Simulation summary

formula & space group & case & theory & remark & result \\
\hline
Mn$_2$FeGe & Ama2, #40 & - & PET-OMat-S (machine-learned potential) & - & volume 12.1 Å³/atom \\
NbMo$_3$Co$_8$ & P$\bar{4}$m2, #115 & - & DFT (PBE) & - & density 9.617 g/cm³; mean distance to the nearest neighbour 2.463 Å; lattice constant a 4.701 Å; lattice constant c 6.658 Å; mean distance from Nb to its 16 nearest neighbours 2.806 Å; mean distance from Mo to its 16 nearest neighbours 2.783 Å \\
(010) ferroelectric sodium nitrite surface & - & 10.8 Å thick film & MS2 & - & ionization energy 6.60 eV \\
copper silver sulfide (AgCuS) & Cmcm, #63 & (010) facet, 13.7 Å thick film & LAK & doubtful: it includes the strain energy of another functional's geometry & surface energy 0.39 J/m2 \\
K2FCl & Pma2 & - & PBE+D3(BJ) & - & mean electron mass 0.51 m_e \\
Y2TaNbO8 & C2 & neutral Y vacancy (site 2 of 2), 24-atom cell & DFT (PBEsol) & - & mean outward shift of the defect site's first shell of neighbours 0.143 Å; largest shift of a host atom 0.297 Å \\
Ga$_5$P$_2$As$_3$ & R3m, #160 & S incorporated on the P sublattice (S$_\text{P}$) (site 2 of 2), 1/8 substitution & DFT (PBEsol) & - & lattice constant a 3.959 Å; lattice constant c 48.15 Å; mean distance from the doped site to its 4 nearest neighbours 2.474 Å; change in volume per atom 0.823 % \\
SnGeSi$_4$O$_{12}$ & C2, #5 & - & r2SCAN+D3(BJ)-ATM & - & energy of formation -2.56 eV/atom \\
RhAl3 & P4/mmm & (110) surface, 10.1 Å film & MACE-MPA-0 (machine-learned potential) & - & surface energy 1.27 J/m2 \\
Sb2Te3 & Immm & (010) surface, 6.3 Å film & DFT (PBEsol) & - & mean distance to the nearest neighbour 2.846 Å; distance between the film's outermost nuclei 3.586 Å; shortest distance between two atoms 2.746 Å \\
palladium dibromide (PdBr$_2$) & R$\bar{3}$m, #166 & 2D sheet, 2 ML & r2SCAN meta-GGA & - & work function 5.65 eV \\
(100) tetragonal hafnium dioxide surface & - & 5.4 Å thick film & DFT (PBE) & - & surface energy 1.70 J/m2 \\